DFT results

At the r²SCAN level, Y6GaSi2 (Immm) shows a formation energy of -0.6 eV per atom. At the r2SCAN+U+rVV10 level, NiBiO4 (I4_1md) shows a formation energy of -0.9 eV per atom. At the r²SCAN level, ZnHf2B2 (Cmmm) shows a formation energy of -0.7 eV per atom. Measurements on Mn5Si3 (P63/mcm) find a formation enthalpy of -48 kcal/mol (D88, 298 K). According to r²SCAN, hexagonal Mn5Si3 (P6_3/mcm) has a formation energy of -0.4 eV per atom. At the HSE06 level, Sr2ZnTeO6 (P21/c) shows a formation energy of -2.1 eV per atom. According to r2SCAN+rVV10, Zn2BaO3 (Cmc2_1) has a formation energy of -2.1 eV per atom. At the GGA-PBEsol level, Ga3OsBa (Pm-3m) shows a formation energy of -0.4 eV per atom. At the r²SCAN level, WZr16Pb15O48 (P1) shows a formation energy of -2.7 eV per atom.